Computed values

Compound & Case & Functional & d_min(Pt-Pt) in the cluster [Å] & min. distance to a surface rhodium atom [Å] & Bader charge transfer from the cluster to the support (positive when the cluster loses electrons) [e] & net Hirshfeld spin moment of the cluster [μB] & Binding energy of the cluster to the surface, relative to the free cluster in the same frozen geometry (positive if bound) [eV] \\
\hline
a 2-atom Pt cluster on Rh(111) & lowest flat-lying form & GGA-PBEsol & 2.59 & 2.52 & -0.36 & 0.0 & 7.34 \\